Simulation summary

Task: estimate the rev-vdW-DF2//r2SCAN+rVV10 result for a full inhibitor layer of (dimethylamino)trimethylsilane (bound by SiMe3(NMe2) → SiC5H14N* + ½ H2) on bare Ru(0001) slab (inhibitor coverage 1.9 nm⁻² (molecules), 1.57 nm² cell) (remark: r2SCAN+rVV10 missed its lab check on layers' densities and losses).
Answer: mean reaction energy per molecule -1.14 eV and reaction energy of putting back the most weakly held molecule -0.98 eV

Task: estimate the ωB97M-V//r2SCAN+rVV10 result for a full inhibitor layer of hexafluoroacetylacetone (enol) (bound by Hhfac + OH* → C5HO2F6* + H2O) on amorphous SiO2 with 4.1 OH per nm² (1.45 nm² cell, 2.8 molecules per nm²) (remark: r2SCAN+rVV10 missed its lab check on layers' densities and losses; one patch of a glass that a learned potential made; the full layer is unfavourable at 200 °C and 100 Pa; the slab has a lower form; this layer may not form).
Answer: mean reaction energy per molecule 0.10 eV and reaction energy of putting back the most weakly held molecule 0.32 eV

Q: What does ωB97M-V//r2SCAN+rVV10 give for a full inhibitor layer of methanesulfonic acid (bound by MeSO3H + NH2* → CH3SO3* + NH3) on amorphous Si3N4 with 4.3 NH2 and 4.3 NH per nm² (1.16 nm² cell, 3.4 molecules per nm²) (remark: r2SCAN+rVV10 missed its lab check on layers' densities and losses; one patch of a glass that a learned potential made; the slab has a lower form)?
A: The mean reaction energy per molecule is -1.02 eV and the reaction energy of putting back the most weakly held molecule is -0.93 eV.

Q: What does rev-vdW-DF2//r2SCAN+rVV10 give for a full inhibitor layer of hexamethyldisilazane (bound by SiMe3(NHSiMe3) → SiC3H10N* + SiC3H9*) on bare Mo(110) slab (inhibitor coverage 1.3 nm⁻² (molecules), 1.54 nm² cell) (remark: r2SCAN+rVV10 missed its lab check on layers' densities and losses)?
A: The mean reaction energy per molecule is -2.25 eV and the reaction energy of putting back the most weakly held molecule is -2.23 eV.